Calculated properties

## trigonal ordered AlP₀.₂₅As₀.₇₅ (112̄0) surface [P3m1], 9.9 Å thin film
r²SCAN+rVV10 results
ionization potential (IP): 5.8 eV

## monoclinic Cu₄ScInAl₂S₄Se₄ [C2]
DFT (PBEsol) results
computed Eg: 0.9 eV

## orthorhombic ordered ZnS₀.₆₂₅Se₀.₃₇₅ [Pmm2]
HSE12s results
computed largest gap near EF: 2.669 eV
computed energy separation between the highest filled and lowest empty states: 2.669 eV

## Na3CrCl6 [P-31c]
HISS results
computed largest gap near EF: 5.072 eV
computed energy separation between the highest filled and lowest empty states: 5.072 eV
highest spin magnetic moment among all atomic sites: 2.908 Bohr magnetons

## trigonal Hf₂Zr₃N₄ (101̄0) surface [P3̄m1], 8.3 Å thin film
hybrid DFT (HSE06) results
remark: doubtful: it includes the strain energy of another functional's geometry
surface energy σ: 2.5 J/m^2

## Ba₃Al₂GeSi, (100)-oriented film, film thickness ~11 Å, plane indexed on the ordered lattice, Cd replacing the outermost Al atoms
BEEF-vdW results
work function Φ: 3.2 eV

## tetragonal Hf₂NbCN₂ [I4mm], Ti incorporated on the Hf sublattice (Ti_Hf) (next to 4 C and 2 N), 1 out of 10
SCAN results
remark: doubtful: it includes the strain energy of another functional's geometry
substitutional energy: 0.1 eV

## hexagonal HNiOCl (112̄0) surface [P6₃mc], 8.3 Å thin film
PBEsol+DMFT results
largest persistent d-electron local moment in the paramagnet: 1.886 Bohr magnetons
largest instantaneous d-shell moment m_inst: 1.916 Bohr magnetons